Task: estimate the r2SCAN molecular dynamics result for the recoil ejection of Al from the surface of initially clean Al(111) with 4.8 O atoms added per nm² (Al launched straight out along the surface normal, E$_{recoil}$ = 6.754 eV, 8×Al-Al + 2×Al-O bonds, 0.70 Å under the highest atom, A = 0.83 nm², T = 0 K, one run).
Answer: F$_{restoring}$ on Al at t = 66.42 fs 1.43 eV/Å, F$_{restoring}$ on Al at t = 83.76 fs 0.96 eV/Å, F$_{restoring}$ on Al at t = 104.76 fs 0.40 eV/Å and F$_{restoring}$ on Al at t = 128.76 fs 0.29 eV/Å